DFT results

Formula; Space group; Case; Method; Remark; Result
hexagonal AlTi2N; P63/mmc, No. 194; relaxed using the r2SCAN functional; HSE06 + Boltzmann transport with a constant relaxation time; the same calculation in r2SCAN missed its lab check on Hall coefficients for a constant mean free path; "ordinary weak-field Hall coefficient at 295 K (negative if electron-like) (field along a) -2.19 ×10⁻¹⁰ m³/C; ordinary weak-field Hall coefficient at 295 K (negative if electron-like) (field along c) -2.46 ×10⁻¹⁰ m³/C; ordinary weak-field Hall coefficient at 295 K (negative if electron-like) (averaged over directions) -2.28 ×10⁻¹⁰ m³/C"
orthorhombic AuMg2; Pnma, No. 62; r²SCAN geometry, b < a < c setting; HSE06 + Boltzmann transport with a constant relaxation time; "the same calculation in r2SCAN missed its lab check on Hall coefficients for a constant mean free path; a component's sign depends on the scattering that is assumed"; "ordinary weak-field Hall coefficient at 295 K (negative if electron-like) (field along a) 0.144 ×10⁻¹⁰ m³/C; ordinary weak-field Hall coefficient at 295 K (negative if electron-like) (field along b) 0.427 ×10⁻¹⁰ m³/C; ordinary weak-field Hall coefficient at 295 K (negative if electron-like) (field along c) 0.891 ×10⁻¹⁰ m³/C; ordinary weak-field Hall coefficient at 295 K (negative if electron-like) (averaged over directions) 0.487 ×10⁻¹⁰ m³/C"
La2BiO2; I4/mmm; r2SCAN structure; LAK + Boltzmann transport with a constant relaxation time; "the same calculation in r2SCAN missed its lab check on Hall coefficients for a constant mean free path; so anisotropic that a polycrystal's value can lie far from the mean; numerically unsure, as it hardly conducts in one direction"; "ordinary weak-field Hall coefficient at 295 K (negative if electron-like) (field along a) 14.0 ×10⁻¹⁰ m³/C; ordinary weak-field Hall coefficient at 295 K (negative if electron-like) (field along c) 0.273 ×10⁻¹⁰ m³/C; ordinary weak-field Hall coefficient at 295 K (negative if electron-like) (averaged over directions) 9.40 ×10⁻¹⁰ m³/C"
hexagonal AlZnY; P63/mmc, No. 194; relaxed using the r2SCAN functional; PBEsol + Boltzmann transport with a constant relaxation time; the same calculation in r2SCAN missed its lab check on Hall coefficients for a constant mean free path; "ordinary weak-field Hall coefficient at 295 K (negative if electron-like) (field along a) 0.989 ×10⁻¹⁰ m³/C; ordinary weak-field Hall coefficient at 295 K (negative if electron-like) (field along c) 3.39 ×10⁻¹⁰ m³/C; ordinary weak-field Hall coefficient at 295 K (negative if electron-like) (averaged over directions) 1.79 ×10⁻¹⁰ m³/C"
tetragonal Be12Pd; I4/mmm, No. 139; relaxed using the r2SCAN functional; r2SCAN + SOC + Boltzmann transport with a constant mean free path; "the same calculation in r2SCAN missed its lab check; a component's sign depends on the scattering that is assumed"; "ordinary weak-field Hall coefficient at 295 K (negative if electron-like) (field along a) 4.09 ×10⁻¹⁰ m³/C; ordinary weak-field Hall coefficient at 295 K (negative if electron-like) (field along c) 0.080 ×10⁻¹⁰ m³/C; ordinary weak-field Hall coefficient at 295 K (negative if electron-like) (averaged over directions) 2.75 ×10⁻¹⁰ m³/C"
YPtGe; Pnma; r2SCAN structure, axes b < a < c; r2SCAN + Boltzmann transport with a constant mean free path; "this method missed its lab check; a component's sign depends on the scattering that is assumed; so anisotropic that a polycrystal's value can lie far from the mean"; "ordinary weak-field Hall coefficient at 295 K (negative if electron-like) (field along a) 4.10 ×10⁻¹⁰ m³/C; ordinary weak-field Hall coefficient at 295 K (negative if electron-like) (field along b) -0.202 ×10⁻¹⁰ m³/C; ordinary weak-field Hall coefficient at 295 K (negative if electron-like) (field along c) 2.78 ×10⁻¹⁰ m³/C; ordinary weak-field Hall coefficient at 295 K (negative if electron-like) (averaged over directions) 2.23 ×10⁻¹⁰ m³/C"
LaMgAg; P-62m; r2SCAN structure; r2SCAN + Boltzmann transport with a constant mean free path; this method missed its lab check; "ordinary weak-field Hall coefficient at 295 K (negative if electron-like) (field along a) 0.064 ×10⁻¹⁰ m³/C; ordinary weak-field Hall coefficient at 295 K (negative if electron-like) (field along c) 5.87 ×10⁻¹⁰ m³/C; ordinary weak-field Hall coefficient at 295 K (negative if electron-like) (averaged over directions) 2.00 ×10⁻¹⁰ m³/C"
Ca2Pd2Ga; C2/c; r2SCAN structure, axes b < c < a; r2SCAN + Boltzmann transport with a constant mean free path; "this method missed its lab check; the mean Hall coefficient's sign depends on the scattering that is assumed; so anisotropic that a polycrystal's value can lie far from the mean"; ordinary weak-field Hall coefficient at 295 K (negative if electron-like) (averaged over directions) 5.96 ×10⁻¹⁰ m³/C
orthorhombic RuNbP; Pnma, No. 62; r²SCAN geometry, b < a < c setting; PBEsol + Boltzmann transport with a constant mean free path; "the same calculation in r2SCAN missed its lab check; so anisotropic that a polycrystal's value can lie far from the mean"; "ordinary weak-field Hall coefficient at 295 K (negative if electron-like) (field along a) 10.1 ×10⁻¹⁰ m³/C; ordinary weak-field Hall coefficient at 295 K (negative if electron-like) (field along b) -6.38 ×10⁻¹⁰ m³/C; ordinary weak-field Hall coefficient at 295 K (negative if electron-like) (field along c) -7.38 ×10⁻¹⁰ m³/C; ordinary weak-field Hall coefficient at 295 K (negative if electron-like) (averaged over directions) -1.22 ×10⁻¹⁰ m³/C"
cubic AlTi3N; Pm-3m, No. 221; relaxed using the r2SCAN functional; PBEsol + Boltzmann transport with a constant relaxation time; "the same calculation in r2SCAN missed its lab check on Hall coefficients for a constant mean free path; the lattice has imaginary phonons at 295 K in one or more functionals"; ordinary weak-field Hall coefficient at 295 K (negative if electron-like) 7.81 ×10⁻¹⁰ m³/C
rhombohedral InAgSe2; R-3m, No. 166; relaxed using the r2SCAN functional; r2SCAN + Boltzmann transport with a constant relaxation time; "this method missed its lab check on Hall coefficients for a constant mean free path; it has a gap, or nearly one, in some functional, so may be no metal; the lattice has imaginary phonons at 295 K in one or more functionals; the mean Hall coefficient's sign depends on the scattering that is assumed"; "ordinary weak-field Hall coefficient at 295 K (negative if electron-like) (field along a) -120 ×10⁻¹⁰ m³/C; ordinary weak-field Hall coefficient at 295 K (negative if electron-like) (field along c) -133 ×10⁻¹⁰ m³/C; ordinary weak-field Hall coefficient at 295 K (negative if electron-like) (averaged over directions) -124 ×10⁻¹⁰ m³/C"
filled skutterudite Ru4SrSb12; -; relaxed using the r2SCAN functional; HSE06 + Boltzmann transport with a constant relaxation time; "the same calculation in r2SCAN missed its lab check on Hall coefficients for a constant mean free path; may not be converged"; ordinary weak-field Hall coefficient at 295 K (negative if electron-like) -1.37 ×10⁻¹⁰ m³/C
hexagonal PbGa5Ba5; P-6m2, No. 187; relaxed using the r2SCAN functional; HSE06 + Boltzmann transport with a constant relaxation time; "the same calculation in r2SCAN missed its lab check on Hall coefficients for a constant mean free path; may not be converged"; "ordinary weak-field Hall coefficient at 295 K (negative if electron-like) (field along a) 9.42 ×10⁻¹⁰ m³/C; ordinary weak-field Hall coefficient at 295 K (negative if electron-like) (field along c) -8.75 ×10⁻¹⁰ m³/C; ordinary weak-field Hall coefficient at 295 K (negative if electron-like) (averaged over directions) 3.37 ×10⁻¹⁰ m³/C"
hexagonal Sn3ZnZr5; P63/mcm, No. 193; relaxed using the r2SCAN functional; HSE06 + Boltzmann transport with a constant relaxation time; "the same calculation in r2SCAN missed its lab check on Hall coefficients for a constant mean free path; so anisotropic that a polycrystal's value can lie far from the mean"; "ordinary weak-field Hall coefficient at 295 K (negative if electron-like) (field along a) -2.49 ×10⁻¹⁰ m³/C; ordinary weak-field Hall coefficient at 295 K (negative if electron-like) (field along c) 10.1 ×10⁻¹⁰ m³/C; ordinary weak-field Hall coefficient at 295 K (negative if electron-like) (averaged over directions) 1.71 ×10⁻¹⁰ m³/C"
orthorhombic Al3Ni5; Cmmm, No. 65; r2SCAN cell and atomic positions, with b > a > c; HSE06 + Boltzmann transport with a constant mean free path; the same calculation in r2SCAN missed its lab check; "ordinary weak-field Hall coefficient at 295 K (negative if electron-like) (field along a) -1.79 ×10⁻¹⁰ m³/C; ordinary weak-field Hall coefficient at 295 K (negative if electron-like) (field along b) -3.50 ×10⁻¹⁰ m³/C; ordinary weak-field Hall coefficient at 295 K (negative if electron-like) (field along c) -1.92 ×10⁻¹⁰ m³/C; ordinary weak-field Hall coefficient at 295 K (negative if electron-like) (averaged over directions) -2.40 ×10⁻¹⁰ m³/C"
orthorhombic PtScGe; Pnma, No. 62; r²SCAN geometry, b < a < c setting; r2SCAN + Boltzmann transport with a constant relaxation time; "this method missed its lab check on Hall coefficients for a constant mean free path; so anisotropic that a polycrystal's value can lie far from the mean"; "ordinary weak-field Hall coefficient at 295 K (negative if electron-like) (field along a) 7.25 ×10⁻¹⁰ m³/C; ordinary weak-field Hall coefficient at 295 K (negative if electron-like) (field along b) 2.30 ×10⁻¹⁰ m³/C; ordinary weak-field Hall coefficient at 295 K (negative if electron-like) (field along c) 2.66 ×10⁻¹⁰ m³/C; ordinary weak-field Hall coefficient at 295 K (negative if electron-like) (averaged over directions) 4.07 ×10⁻¹⁰ m³/C"